hexagonal LaAu2 [P6/mmm] | DFT-r2SCAN | D_calc 12.13 g/cm³ | decomposition energy (negative if stable) -49 meV per atom | cohesive energy 4.48 eV/atom | total density of states (TDOS) at E_F 0.72 per eV per atom
1T-TaS2 [P-3m1] | optB86b-vdW | D_calc 7.08 g/cm³ | decomposition energy (negative if stable) 21 meV per atom | total density of states (TDOS) at E_F 0.50 per eV per atom; vs expt.: density 7.16 g/cm³ (1s, x-ray)